Relaxed structures from a DFT study of interstitial C near the interface of SiO2 on 4H-SiC(11-20)

They can include metastable forms and reference structures, such as a clean host or a free molecule. Learned potentials proposed many of the starting structures, and made any amorphous part.

A periodic cell (C81H4O57Si106, charge +1, net moment 1 μB), relaxed in r2SCAN:
248
Lattice="10.6618 0 0 0 10.0772 0 0.455 0.5969 26.1351" pbc="T T T"
C 8.091 2.103 0.531
Si 2.815 0.15 0.623
C 2.828 2.075 0.583
C 6.417 9.524 0.607
Si 8.12 0.193 0.722
Si 4.572 5.197 0.728
C 4.559 7.079 0.655
C 10.05 7.224 0.718
Si 6.343 7.632 0.67
Si 1.032 2.637 0.773
Si 6.317 2.72 0.796
C 0.961 4.531 0.768
C 6.35 4.594 0.817
Si 9.978 5.372 0.804
C 1.089 9.521 0.751
Si 1.184 7.676 0.881
Si 9.028 2.729 2.144
Si 5.449 0.148 2.168
Si 0.133 0.172 2.227
Si 3.694 2.669 2.196
C 3.695 4.553 2.24
C 9.032 4.629 2.231
C 7.273 7.116 2.217
Si 9.05 7.776 2.233
C 3.678 9.618 2.195
C 9.02 9.66 2.227
C 5.457 2.036 2.265
C 0.123 2.059 2.252
Si 1.927 5.169 2.297
Si 7.254 5.238 2.313
Si 3.724 7.716 2.254
C 1.986 7.037 2.365
C 2.794 2.061 3.739
C 8.137 2.093 3.712
C 6.361 9.62 3.722
Si 2.804 0.168 3.754
Si 8.132 0.197 3.764
Si 1.015 2.683 3.799
Si 6.354 2.686 3.792
C 1.021 4.565 3.811
C 6.357 4.576 3.807
Si 4.584 5.204 3.791
Si 9.918 5.22 3.803
C 4.615 7.102 3.774
C 9.918 7.119 3.774
Si 1.041 7.724 3.826
Si 6.381 7.738 3.773
C 1.03 9.613 3.761
Si 0.136 0.171 5.314
Si 5.466 0.17 5.292
C 0.131 2.062 5.321
C 5.467 2.063 5.314
Si 3.687 2.686 5.3
Si 9.021 2.697 5.296
C 3.691 4.576 5.316
C 9.022 4.584 5.318
Si 1.917 5.207 5.344
Si 7.246 5.213 5.341
C 1.924 7.102 5.345
C 7.256 7.108 5.308
Si 3.702 7.727 5.315
Si 9.027 7.738 5.32
C 3.691 9.616 5.291
C 9.017 9.628 5.297
Si 2.801 0.17 6.844
Si 8.13 0.175 6.846
C 2.798 2.064 6.833
C 8.129 2.07 6.833
C 4.587 7.103 6.842
C 9.916 7.109 6.85
C 1.023 9.618 6.849
C 6.354 9.619 6.831
Si 1.02 2.689 6.868
Si 6.352 2.69 6.862
C 1.025 4.577 6.869
C 6.357 4.579 6.864
Si 4.582 5.209 6.861
Si 9.914 5.213 6.863
Si 1.031 7.73 6.874
Si 6.361 7.731 6.85
C 5.461 2.066 8.394
C 10.79 2.068 8.404
Si 3.683 2.688 8.383
Si 9.015 2.693 8.389
C 3.692 4.576 8.391
C 9.023 4.581 8.389
Si 1.917 5.209 8.411
Si 7.248 5.211 8.403
C 1.92 7.105 8.4
C 7.251 7.106 8.381
Si 3.696 7.727 8.384
Si 9.026 7.732 8.393
C 3.686 9.615 8.378
C 9.015 9.621 8.38
Si 5.462 10.248 8.384
Si 10.792 10.251 8.397
C 2.789 2.06 9.906
C 8.121 2.068 9.923
Si 6.345 2.689 9.945
C 1.03 4.579 9.945
C 6.361 4.578 9.937
Si 4.585 5.206 9.934
Si 9.917 5.212 9.929
C 4.591 7.099 9.904
C 9.922 7.106 9.923
Si 1.032 7.732 9.939
Si 6.365 7.73 9.922
C 1.013 9.623 9.934
C 6.346 9.619 9.921
Si 2.792 10.244 9.925
Si 8.123 10.249 9.924
Si 1.015 2.692 9.957
Si 3.668 2.682 11.443
C 7.278 7.106 11.447
Si 3.703 7.715 11.438
C 5.445 2.068 11.485
C 10.773 2.082 11.514
Si 9.003 2.693 11.467
C 3.695 4.564 11.466
C 9.033 4.581 11.459
Si 1.929 5.212 11.487
Si 7.256 5.209 11.473
C 1.927 7.106 11.465
Si 9.049 7.737 11.467
C 3.677 9.604 11.46
C 9.006 9.624 11.458
Si 5.442 10.253 11.464
Si 10.782 10.26 11.482
C 2.735 2.036 12.921
C 4.646 7.038 12.908
C 8.082 2.049 12.995
Si 6.329 2.69 13.047
C 6.376 4.572 13.027
Si 4.595 5.16 13.014
Si 9.948 5.233 12.979
C 9.95 7.115 13.01
Si 1.07 7.745 13.021
Si 6.381 7.74 12.962
C 0.997 9.621 13.017
C 6.303 9.631 12.995
Si 2.763 10.234 12.999
Si 8.082 10.229 12.994
Si 1.018 2.727 13.07
C 1.079 4.623 13.057
Si 3.564 2.594 14.449
Si 8.97 2.732 14.442
Si 3.853 7.681 14.408
C 9.033 4.612 14.487
Si 7.282 5.301 14.509
C 2.07 7.207 14.542
C 7.258 7.16 14.509
Si 9.017 7.703 14.539
C 3.718 9.523 14.491
C 8.984 9.559 14.475
Si 10.693 10.219 14.52
C 5.353 2.04 14.575
C 10.715 2.037 14.59
C 3.72 4.499 14.598
Si 1.988 5.327 14.611
Si 5.446 10.223 14.592
H 8.492 9.938 15.379
H 2.862 2.079 15.64
O 4.752 7.259 15.745
O 0.956 5.054 15.84
O 3.056 9.478 15.818
O 6.196 9.465 15.847
O 5.463 2.694 15.891
O 6.428 5.008 15.873
Si 10.01 5.311 15.928
O 9.696 6.923 15.865
O 0.556 9.469 15.875
O 8.436 2.337 15.96
O 0.329 2.429 16
Si 4.98 4.285 15.999
Si 6.288 7.817 15.979
Si 1.778 8.409 15.969
Si 9.668 2.798 16.94
O 9.592 4.416 17.23
O 4.335 4.611 17.435
O 6.929 7.48 17.438
O 1.65 7.609 17.36
O 9.652 2.037 18.333
Si 7.155 8.131 18.914
Si 4.524 4.298 18.997
Si 1.715 7.817 18.954
O 8.595 8.888 18.969
O 3.292 8.06 19.233
O 5.848 9.065 19.15
O 3.978 2.835 19.332
O 0.622 8.955 19.348
O 6.091 4.355 19.372
O 3.718 10.451 19.679
Si 9.277 2.107 19.894
O 3.711 5.342 19.9
O 1.371 6.51 19.861
Si 4.405 9.031 19.868
Si 9.822 9.223 19.992
O 7.728 2.451 20.14
O 7.193 7.095 20.154
Si 3.285 1.762 20.284
O 1.688 1.994 20.28
O 9.658 0.67 20.488
Si 6.858 3.707 20.639
O 10.125 3.23 20.692
Si 2.437 5.73 20.805
Si 0.94 3.015 21.275
O 7.739 4.862 21.335
O 1.707 4.423 21.412
O 9.719 8.388 21.368
O 4.609 8.638 21.424
Si 7.169 6.348 21.582
O 5.8 3.256 21.756
O 3.683 1.818 21.855
O 3.01 6.613 22.044
O 5.654 6.335 22.169
Si 4.412 7.356 22.385
Si 5.008 2.212 22.668
O 8.094 6.997 22.747
O 0.873 2.358 22.784
Si 8.997 8.336 22.797
O 5.924 0.93 22.963
O 7.996 9.56 23.124
Si 7.201 0.639 23.901
O 8.137 2 23.897
O 4.436 7.881 23.915
O 10.141 8.306 23.95
O 4.61 2.881 24.076
O 10.026 3.903 24.139
Si 0.93 3.156 24.159
C 10.238 5.417 24.249
O 2.301 3.988 24.306
O 7.6 4.541 24.437
Si 8.556 3.234 24.814
Si 3.696 3.647 25.138
Si 3.972 8.349 25.372
Si 10.319 8.996 25.385
O 6.494 10.498 25.372
O 4.347 5.089 25.536
Si 7.707 5.791 25.491
O 7.48 7.408 25.474
O 0.977 9.977 25.52
O 3.887 9.989 25.481
O 9.156 10.12 25.527
O 0.734 2.497 25.615
O 9.43 5.617 25.598
H 6.033 2.892 25.742
O 2.48 7.748 25.698
H 1.945 5.528 26.035

A periodic cell (C81H4O57Si106, charge +2), relaxed in r2SCAN:
248
Lattice="10.6618 0 0 0 10.0772 0 0.455 0.5969 26.1351" pbc="T T T"
C 8.123 2.118 0.527
Si 2.844 0.166 0.631
C 2.846 2.084 0.592
C 6.436 9.525 0.622
Si 8.135 0.222 0.718
Si 4.586 5.191 0.724
C 4.568 7.082 0.66
Si 6.361 7.628 0.669
Si 1.042 2.64 0.781
Si 6.346 2.729 0.775
C 0.955 4.537 0.794
C 6.353 4.602 0.828
Si 9.943 5.346 0.81
C 10.086 7.221 0.803
C 1.131 9.526 0.803
Si 1.219 7.675 0.93
Si 9.039 2.731 2.149
Si 5.471 0.158 2.178
Si 3.715 2.674 2.192
C 7.285 7.113 2.234
C 3.702 9.621 2.208
C 9.034 9.666 2.235
Si 0.151 0.182 2.257
C 5.48 2.044 2.267
C 0.138 2.062 2.276
C 3.702 4.557 2.251
C 9.041 4.622 2.285
Si 1.932 5.163 2.304
Si 7.263 5.228 2.321
Si 3.748 7.718 2.262
Si 9.053 7.779 2.272
C 2.012 7.035 2.405
C 8.149 2.092 3.733
C 6.377 9.62 3.738
Si 2.822 0.172 3.761
Si 8.144 0.203 3.771
C 2.811 2.063 3.75
Si 1.03 2.685 3.809
Si 6.367 2.687 3.793
C 1.032 4.566 3.834
C 6.364 4.576 3.827
Si 4.593 5.203 3.793
Si 9.926 5.215 3.822
C 4.631 7.102 3.79
C 9.932 7.117 3.807
Si 1.055 7.724 3.849
Si 6.395 7.737 3.78
C 1.047 9.612 3.788
Si 0.148 0.173 5.328
Si 5.479 0.171 5.298
C 0.142 2.062 5.34
C 5.477 2.062 5.327
Si 3.7 2.687 5.302
Si 9.031 2.697 5.303
C 3.701 4.576 5.33
C 9.031 4.582 5.348
Si 7.256 5.212 5.347
C 7.268 7.107 5.325
Si 3.715 7.727 5.323
Si 9.037 7.74 5.338
C 3.705 9.615 5.306
C 9.029 9.629 5.313
Si 1.928 5.206 5.353
C 1.938 7.101 5.369
Si 2.811 0.17 6.849
C 2.807 2.063 6.845
C 6.366 9.618 6.845
Si 8.139 0.176 6.854
C 8.137 2.068 6.851
Si 1.031 2.689 6.874
Si 6.362 2.69 6.864
C 1.034 4.576 6.888
C 6.365 4.577 6.881
Si 4.591 5.209 6.864
Si 9.924 5.214 6.875
C 4.599 7.102 6.857
C 9.928 7.108 6.872
Si 1.043 7.73 6.887
Si 6.372 7.731 6.858
C 1.034 9.617 6.868
C 5.467 2.063 8.406
C 10.796 2.066 8.419
Si 3.691 2.688 8.383
Si 9.024 2.693 8.394
C 3.7 4.575 8.404
C 9.03 4.579 8.409
Si 1.926 5.21 8.416
Si 7.258 5.213 8.406
C 1.931 7.104 8.417
C 7.262 7.104 8.395
Si 3.706 7.726 8.389
Si 9.036 7.732 8.404
C 3.697 9.614 8.391
C 9.025 9.62 8.396
Si 5.471 10.246 8.389
Si 10.801 10.251 8.405
C 2.793 2.058 9.915
C 8.127 2.065 9.94
Si 6.355 2.691 9.94
Si 4.593 5.207 9.935
Si 9.926 5.212 9.936
C 4.601 7.098 9.915
C 9.932 7.105 9.938
Si 1.041 7.731 9.946
Si 6.375 7.727 9.927
C 1.022 9.622 9.947
C 6.357 9.616 9.933
Si 2.799 10.243 9.929
Si 8.132 10.247 9.932
Si 1.02 2.693 9.957
C 1.037 4.577 9.959
C 6.367 4.575 9.95
Si 3.671 2.684 11.436
Si 3.71 7.713 11.44
C 5.447 2.062 11.494
C 10.778 2.08 11.528
Si 9.007 2.696 11.472
C 3.702 4.562 11.475
C 9.041 4.579 11.475
Si 1.935 5.213 11.49
Si 7.268 5.208 11.474
C 1.936 7.105 11.476
C 7.289 7.101 11.456
Si 9.059 7.735 11.476
C 3.686 9.602 11.471
C 9.015 9.622 11.471
Si 5.45 10.245 11.468
Si 10.789 10.259 11.489
C 2.742 2.034 12.927
C 4.655 7.038 12.913
C 8.083 2.041 13.023
Si 6.335 2.691 13.023
C 6.38 4.563 13.037
Si 4.604 5.16 13.014
Si 9.955 5.234 12.992
C 9.958 7.116 13.024
Si 1.077 7.745 13.023
Si 6.395 7.73 12.966
C 1.004 9.622 13.026
C 6.315 9.623 13.003
Si 2.771 10.233 13
Si 8.096 10.222 13.007
Si 1.017 2.732 13.072
C 1.087 4.624 13.066
Si 3.548 2.609 14.447
Si 3.865 7.67 14.413
Si 8.978 2.735 14.47
C 9.044 4.611 14.501
Si 7.295 5.291 14.518
C 7.264 7.149 14.516
C 2.081 7.217 14.542
C 3.719 9.534 14.508
C 8.992 9.558 14.491
Si 10.706 10.218 14.532
C 5.357 2.023 14.621
C 10.728 2.037 14.605
C 3.729 4.497 14.602
Si 1.993 5.331 14.615
Si 9.027 7.699 14.553
Si 5.484 10.196 14.601
H 8.507 9.939 15.398
H 2.88 2.082 15.654
O 4.749 7.242 15.746
O 0.969 5.065 15.845
O 3.069 9.486 15.814
O 5.503 2.683 15.87
O 6.434 4.981 15.877
Si 10.021 5.316 15.945
O 9.705 6.926 15.878
O 6.206 9.439 15.86
O 0.572 9.477 15.887
O 8.464 2.336 15.99
O 0.349 2.435 15.999
Si 4.973 4.296 16.011
Si 6.289 7.788 15.985
Si 1.784 8.409 15.98
Si 9.699 2.803 16.971
O 9.612 4.422 17.243
O 1.656 7.585 17.344
O 4.306 4.578 17.431
O 6.898 7.418 17.432
O 9.721 2.054 18.362
Si 7.088 8.106 18.896
O 8.523 8.874 18.901
Si 4.482 4.252 19.005
Si 1.675 7.764 18.95
O 5.779 9.038 19.102
O 3.956 2.774 19.292
O 3.246 7.998 19.252
O 0.562 8.896 19.306
O 6.052 4.316 19.355
O 3.632 10.399 19.632
O 1.312 6.448 19.827
Si 9.287 2.09 19.919
O 3.652 5.285 19.897
Si 4.35 9 19.858
Si 9.757 9.193 19.915
O 7.728 2.437 20.084
O 7.111 7.075 20.13
Si 3.25 1.719 20.263
O 1.662 1.987 20.275
O 9.621 0.619 20.456
Si 6.833 3.66 20.614
O 10.106 3.161 20.797
Si 2.378 5.693 20.801
Si 0.944 2.962 21.345
O 7.685 4.841 21.303
O 9.58 8.323 21.269
O 1.67 4.399 21.439
O 4.587 8.626 21.413
Si 7.039 6.292 21.539
O 5.786 3.19 21.726
O 3.685 1.749 21.819
O 2.925 6.64 22.003
O 5.524 6.264 22.106
Si 4.339 7.343 22.371
Si 4.977 2.18 22.665
O 7.904 7.006 22.713
Si 8.817 8.313 22.671
O 1.002 2.277 22.824
O 5.893 0.901 22.992
O 8.03 9.608 23.152
O 0.471 7.183 23.596
Si 7.181 0.683 23.932
O 8.081 2.032 23.94
O 4.389 7.863 23.902
C 10.312 7.999 23.873
O 4.548 2.89 24.04
O 10.055 3.792 24.067
Si 0.871 3.14 24.182
O 2.24 4.022 24.352
O 7.614 4.575 24.448
Si 8.658 3.311 24.75
Si 3.658 3.666 25.123
Si 3.977 8.349 25.376
O 6.488 10.471 25.394
O 4.34 5.093 25.538
Si 7.783 5.799 25.524
O 7.484 7.43 25.473
Si 10.354 9.011 25.532
O 3.889 9.989 25.484
O 9.149 10.076 25.523
O 0.981 10.021 25.591
O 0.766 2.467 25.657
H 6.033 2.888 25.745
O 9.399 5.688 25.698
O 2.481 7.762 25.725
H 1.931 5.531 26.055

A periodic cell (C81H4O57Si106, charge +3, net moment 1 μB), relaxed in r2SCAN:
248
Lattice="10.6618 0 0 0 10.0772 0 0.455 0.5969 26.1351" pbc="T T T"
C 8.115 2.123 0.523
Si 2.84 0.171 0.625
C 2.839 2.086 0.588
C 6.427 9.529 0.622
Si 8.122 0.23 0.717
Si 4.576 5.193 0.718
C 4.559 7.084 0.657
Si 6.351 7.632 0.666
Si 1.035 2.64 0.775
Si 6.337 2.733 0.769
C 0.946 4.539 0.79
C 6.346 4.606 0.824
Si 9.934 5.344 0.806
C 10.079 7.223 0.794
C 1.126 9.526 0.798
Si 1.219 7.676 0.923
Si 9.031 2.733 2.144
Si 5.463 0.162 2.176
Si 3.707 2.676 2.188
C 3.696 4.558 2.247
C 7.277 7.115 2.231
C 3.694 9.622 2.205
C 9.028 9.668 2.228
Si 0.145 0.187 2.253
C 5.474 2.047 2.264
C 0.132 2.065 2.273
C 9.033 4.624 2.28
Si 1.923 5.165 2.299
Si 7.253 5.23 2.316
Si 3.742 7.72 2.259
Si 9.043 7.782 2.271
C 2.005 7.035 2.4
C 2.805 2.065 3.748
C 8.144 2.094 3.729
C 6.371 9.622 3.735
Si 2.818 0.175 3.76
Si 8.14 0.205 3.769
Si 1.023 2.687 3.805
Si 6.36 2.689 3.789
C 1.026 4.567 3.832
C 6.358 4.577 3.825
Si 4.585 5.205 3.788
Si 9.919 5.217 3.817
C 4.624 7.103 3.787
C 9.927 7.119 3.802
Si 1.05 7.727 3.846
Si 6.389 7.739 3.779
C 1.041 9.614 3.783
Si 0.145 0.175 5.328
Si 5.476 0.173 5.299
C 0.138 2.063 5.338
C 5.473 2.064 5.326
Si 3.694 2.689 5.299
Si 9.026 2.699 5.301
C 3.697 4.577 5.329
C 9.027 4.584 5.345
Si 1.922 5.209 5.349
Si 7.25 5.214 5.344
C 7.264 7.108 5.322
Si 3.712 7.729 5.323
Si 9.034 7.741 5.337
C 3.701 9.616 5.304
C 9.026 9.63 5.31
C 1.934 7.102 5.366
C 2.805 2.064 6.845
C 6.364 9.618 6.844
Si 2.81 0.171 6.851
Si 8.138 0.177 6.855
C 8.135 2.069 6.85
Si 1.027 2.692 6.872
Si 6.359 2.692 6.861
C 1.032 4.577 6.887
C 6.363 4.578 6.88
Si 4.588 5.211 6.862
Si 9.92 5.215 6.872
C 4.597 7.103 6.855
C 9.925 7.109 6.869
Si 1.041 7.732 6.887
Si 6.37 7.732 6.859
C 1.032 9.619 6.866
C 5.467 2.062 8.406
C 10.796 2.067 8.419
Si 3.689 2.69 8.381
Si 9.023 2.695 8.393
C 3.7 4.575 8.404
C 9.031 4.58 8.409
Si 1.925 5.212 8.414
Si 7.257 5.214 8.404
C 1.931 7.105 8.416
C 7.262 7.105 8.395
Si 3.706 7.727 8.391
Si 9.036 7.732 8.405
C 3.697 9.614 8.391
C 9.025 9.62 8.395
Si 5.471 10.246 8.392
Si 10.801 10.252 8.407
C 2.793 2.058 9.915
C 8.128 2.064 9.941
Si 6.357 2.692 9.936
Si 4.594 5.209 9.933
Si 9.927 5.213 9.935
C 4.602 7.099 9.916
C 9.933 7.105 9.938
Si 1.042 7.732 9.947
Si 6.377 7.727 9.929
C 1.024 9.623 9.948
C 6.359 9.616 9.934
Si 2.8 10.243 9.931
Si 8.134 10.247 9.934
Si 1.02 2.695 9.956
C 1.038 4.578 9.959
C 6.369 4.575 9.95
Si 3.672 2.687 11.432
Si 3.712 7.713 11.442
C 5.446 2.06 11.493
C 10.779 2.081 11.53
Si 9.009 2.697 11.471
C 3.705 4.564 11.476
C 9.044 4.579 11.476
Si 1.937 5.216 11.489
Si 7.272 5.209 11.472
C 1.939 7.106 11.478
C 7.292 7.101 11.459
Si 9.063 7.734 11.478
C 3.689 9.603 11.474
C 9.019 9.622 11.472
Si 5.453 10.243 11.47
Si 10.793 10.259 11.491
C 2.746 2.036 12.925
C 4.66 7.041 12.918
C 8.081 2.039 13.028
Si 6.341 2.697 13.001
C 6.381 4.561 13.04
Si 4.607 5.164 13.012
Si 9.959 5.236 12.993
C 9.962 7.117 13.027
Si 1.081 7.748 13.025
Si 6.402 7.726 12.971
C 1.01 9.624 13.028
C 6.322 9.621 13.006
Si 2.775 10.236 13.001
Si 8.103 10.219 13.009
Si 1.017 2.736 13.072
C 1.091 4.626 13.068
Si 3.537 2.624 14.442
Si 3.876 7.669 14.422
Si 8.982 2.737 14.473
C 9.049 4.612 14.504
Si 7.303 5.287 14.521
C 7.269 7.144 14.522
C 2.09 7.225 14.545
C 3.724 9.546 14.521
C 8.997 9.557 14.494
Si 10.711 10.219 14.534
C 10.731 2.039 14.606
C 3.734 4.501 14.604
Si 1.994 5.337 14.616
Si 9.033 7.698 14.558
Si 5.508 10.182 14.608
C 5.359 2.013 14.652
H 8.514 9.941 15.402
H 2.886 2.083 15.654
O 0.975 5.07 15.847
O 4.758 7.239 15.754
O 3.078 9.494 15.815
O 5.516 2.673 15.864
O 6.44 4.961 15.878
O 9.711 6.927 15.881
O 6.22 9.429 15.87
O 0.58 9.484 15.89
O 8.466 2.336 15.991
O 0.352 2.438 15.997
Si 4.968 4.309 16.015
Si 10.026 5.317 15.951
Si 6.301 7.779 15.997
Si 1.789 8.414 15.987
Si 9.702 2.802 16.974
O 9.617 4.42 17.246
O 1.664 7.588 17.348
O 4.305 4.564 17.435
O 6.911 7.408 17.443
O 9.722 2.046 18.361
Si 7.101 8.099 18.908
O 8.542 8.858 18.919
Si 4.489 4.237 19.012
Si 1.692 7.756 18.956
O 5.794 9.035 19.107
O 3.97 2.756 19.287
O 3.266 7.98 19.25
O 0.583 8.89 19.322
O 6.061 4.309 19.353
O 3.629 10.384 19.631
O 1.323 6.439 19.827
Si 9.291 2.086 19.919
O 3.661 5.267 19.906
Si 4.361 8.992 19.858
Si 9.778 9.193 19.922
O 7.731 2.425 20.088
O 7.122 7.074 20.148
Si 3.251 1.707 20.258
O 1.665 1.988 20.267
O 9.632 0.618 20.461
Si 6.836 3.649 20.614
O 10.109 3.162 20.792
Si 2.386 5.682 20.803
Si 0.946 2.958 21.341
O 7.688 4.828 21.309
O 9.608 8.335 21.297
O 1.671 4.396 21.447
O 4.599 8.617 21.413
Si 7.041 6.275 21.546
O 5.781 3.186 21.721
O 3.68 1.74 21.816
O 2.929 6.634 22.006
O 5.531 6.258 22.121
Si 4.343 7.338 22.372
Si 4.97 2.177 22.66
O 7.919 6.992 22.721
Si 8.785 8.32 22.654
O 0.996 2.27 22.821
O 5.889 0.897 22.987
O 8.028 9.608 23.166
O 0.475 7.198 23.596
Si 7.169 0.693 23.934
O 8.077 2.035 23.936
O 4.389 7.864 23.901
C 10.322 7.994 23.882
O 4.544 2.888 24.037
O 10.053 3.796 24.064
Si 0.866 3.136 24.176
O 2.233 4.021 24.349
O 7.609 4.579 24.443
Si 8.654 3.316 24.743
Si 3.652 3.666 25.117
Si 3.973 8.351 25.371
O 6.482 10.476 25.394
O 4.331 5.095 25.534
Si 7.774 5.803 25.519
O 7.476 7.436 25.468
O 3.882 9.991 25.48
O 9.139 10.084 25.515
Si 10.343 9.032 25.559
O 0.977 10.021 25.576
O 0.758 2.464 25.654
H 6.025 2.892 25.739
O 9.394 5.702 25.687
O 2.473 7.763 25.715
H 1.924 5.532 26.05

A periodic cell (C81H4O57Si106, charge +1, net moment 1 μB), relaxed in r2SCAN:
248
Lattice="10.6618 0 0 0 10.0772 0 0.455 0.5969 26.1351" pbc="T T T"
Si 2.796 0.14 0.638
C 2.827 2.068 0.608
C 8.101 2.119 0.572
C 6.408 9.541 0.636
Si 4.549 5.202 0.734
C 4.556 7.084 0.658
C 9.992 7.197 0.686
Si 6.336 7.657 0.713
Si 8.107 0.219 0.751
Si 1.018 2.598 0.779
Si 6.325 2.725 0.802
C 0.888 4.502 0.752
Si 9.872 5.331 0.765
C 1.067 9.485 0.765
C 6.321 4.599 0.868
Si 1.158 7.637 0.859
Si 0.115 0.155 2.239
Si 5.432 0.151 2.188
Si 3.684 2.663 2.206
Si 9.014 2.711 2.173
C 3.664 4.549 2.244
Si 9.021 7.761 2.243
C 3.662 9.609 2.207
C 9.003 9.645 2.243
C 0.11 2.041 2.271
C 5.45 2.039 2.272
C 8.989 4.608 2.257
Si 1.884 5.153 2.29
C 7.25 7.109 2.254
Si 3.702 7.708 2.257
Si 7.22 5.229 2.363
C 1.956 7.019 2.356
C 8.122 2.08 3.736
C 6.342 9.615 3.741
Si 2.79 0.16 3.766
Si 8.115 0.184 3.783
C 2.784 2.054 3.752
Si 1.002 2.668 3.81
Si 6.338 2.676 3.808
C 1 4.551 3.815
C 6.325 4.566 3.84
Si 4.553 5.197 3.803
Si 9.906 5.215 3.812
C 4.59 7.095 3.782
C 9.903 7.109 3.778
Si 1.025 7.713 3.827
Si 6.357 7.734 3.797
C 1.017 9.6 3.771
Si 0.123 0.16 5.325
Si 5.45 0.163 5.309
C 0.117 2.051 5.334
C 5.45 2.055 5.33
Si 3.671 2.677 5.313
Si 9.007 2.685 5.312
C 3.67 4.567 5.328
C 9.003 4.575 5.326
C 1.906 7.091 5.348
C 7.239 7.1 5.324
Si 3.683 7.719 5.325
Si 9.01 7.729 5.329
C 3.675 9.607 5.304
C 9.003 9.617 5.311
Si 1.898 5.197 5.352
Si 7.226 5.205 5.362
C 2.784 2.056 6.846
C 8.116 2.062 6.848
C 6.34 9.611 6.845
Si 2.787 0.162 6.856
Si 8.117 0.167 6.86
Si 1.007 2.679 6.88
Si 6.338 2.681 6.876
C 1.01 4.568 6.877
C 6.341 4.57 6.881
Si 4.565 5.201 6.873
Si 9.9 5.206 6.873
C 4.572 7.095 6.851
C 9.902 7.1 6.857
Si 1.017 7.722 6.881
Si 6.346 7.724 6.865
C 1.01 9.609 6.86
C 5.449 2.058 8.407
C 10.778 2.06 8.416
Si 3.671 2.679 8.395
Si 9.004 2.684 8.402
C 3.679 4.568 8.402
C 9.01 4.573 8.398
Si 1.904 5.201 8.419
Si 7.235 5.204 8.415
C 1.908 7.097 8.406
C 7.239 7.098 8.392
Si 3.683 7.719 8.393
Si 9.014 7.724 8.402
C 3.674 9.607 8.389
C 9.004 9.613 8.392
Si 5.45 10.241 8.398
Si 10.781 10.243 8.408
C 2.778 2.052 9.918
C 8.111 2.06 9.935
C 6.35 4.57 9.947
Si 4.575 5.199 9.944
Si 9.908 5.205 9.937
C 4.581 7.092 9.912
C 9.912 7.099 9.929
Si 1.022 7.725 9.947
Si 6.356 7.723 9.932
C 1.004 9.616 9.944
C 6.337 9.612 9.932
Si 2.781 10.237 9.936
Si 8.114 10.242 9.936
Si 1.005 2.684 9.968
Si 6.335 2.682 9.957
C 1.02 4.571 9.954
Si 3.695 7.708 11.446
C 5.436 2.061 11.496
C 10.765 2.075 11.525
Si 3.66 2.675 11.454
Si 8.995 2.687 11.478
C 3.688 4.557 11.475
C 9.026 4.575 11.466
Si 1.922 5.205 11.494
Si 7.249 5.202 11.48
C 1.92 7.099 11.471
C 7.271 7.099 11.453
Si 9.041 7.731 11.474
C 3.669 9.598 11.47
C 8.998 9.617 11.468
Si 5.433 10.247 11.475
Si 10.774 10.253 11.493
C 2.729 2.03 12.932
C 4.641 7.031 12.914
C 8.076 2.043 13.005
C 6.371 4.565 13.032
Si 4.59 5.154 13.022
Si 9.945 5.228 12.984
C 9.946 7.11 13.014
Si 1.065 7.739 13.028
Si 6.375 7.734 12.967
C 0.991 9.615 13.026
C 6.297 9.625 13.004
Si 2.757 10.228 13.01
Si 8.075 10.223 13.005
Si 1.012 2.721 13.081
Si 6.323 2.683 13.056
C 1.075 4.617 13.064
Si 3.85 7.674 14.416
Si 3.56 2.588 14.46
Si 8.966 2.728 14.452
C 9.033 4.607 14.489
Si 7.284 5.296 14.507
C 2.067 7.201 14.546
C 7.256 7.154 14.508
Si 9.014 7.7 14.542
C 3.715 9.516 14.5
C 8.98 9.555 14.484
Si 10.689 10.214 14.533
C 5.349 2.033 14.585
C 10.71 2.032 14.602
C 3.719 4.492 14.606
Si 1.986 5.321 14.618
Si 5.442 10.215 14.602
H 8.487 9.93 15.389
H 2.857 2.074 15.651
O 4.754 7.25 15.749
O 0.953 5.05 15.845
O 3.054 9.469 15.827
O 5.46 2.687 15.899
O 6.438 4.998 15.871
Si 10.008 5.312 15.93
O 9.696 6.923 15.866
O 0.554 9.461 15.884
O 6.194 9.454 15.855
O 8.431 2.339 15.971
O 0.321 2.43 16.01
Si 4.988 4.282 16.001
Si 6.292 7.806 15.981
Si 1.776 8.4 15.976
Si 9.662 2.807 16.95
O 9.584 4.426 17.233
O 4.372 4.628 17.439
O 6.952 7.457 17.427
O 1.654 7.591 17.36
O 9.647 2.064 18.349
Si 7.181 8.107 18.903
Si 4.576 4.333 19.001
Si 1.724 7.806 18.954
O 8.604 8.894 18.952
O 5.872 9.025 19.141
O 3.279 8.136 19.228
O 3.919 2.924 19.355
O 6.146 4.313 19.372
O 0.617 8.922 19.353
O 3.871 10.52 19.646
O 1.429 6.477 19.846
Si 9.323 2.133 19.922
O 3.84 5.454 19.88
Si 4.434 9.052 19.861
Si 9.824 9.236 19.98
O 7.231 7.074 20.143
O 7.782 2.464 20.221
Si 3.311 1.774 20.271
O 1.702 1.889 20.273
O 9.695 0.681 20.477
O 10.207 3.238 20.706
Si 6.889 3.715 20.678
Si 2.52 5.708 20.772
Si 1.023 2.961 21.274
O 1.892 4.321 21.307
O 7.753 4.879 21.384
O 9.685 8.43 21.369
O 4.606 8.651 21.42
Si 7.181 6.371 21.593
O 3.685 1.833 21.848
O 5.803 3.276 21.772
O 3.03 6.598 22.041
O 5.662 6.352 22.164
Si 4.42 7.366 22.379
Si 4.99 2.242 22.678
O 10.924 6.053 22.676
O 0.965 2.319 22.78
O 8.064 7.078 22.755
Si 8.939 8.43 22.783
O 5.88 0.951 23.002
O 7.98 9.669 23.13
C 0.485 6.149 23.777
Si 7.164 0.719 23.94
O 4.432 7.89 23.912
O 10.084 8.394 23.939
O 8.033 2.108 23.973
O 4.59 2.918 24.081
Si 0.906 3.072 24.191
O 10.11 3.785 24.23
O 2.257 3.971 24.349
O 7.869 4.705 24.547
Si 8.702 3.28 24.848
Si 3.661 3.651 25.152
Si 3.967 8.349 25.372
Si 10.276 9.03 25.391
O 6.469 10.497 25.406
O 7.546 7.455 25.54
O 0.978 9.933 25.526
O 3.862 9.985 25.491
O 9.151 10.181 25.543
O 0.819 2.36 25.648
O 4.316 5.094 25.553
H 6.055 2.936 25.727
Si 7.807 5.854 25.663
O 2.484 7.722 25.695
H 1.866 5.5 26.018
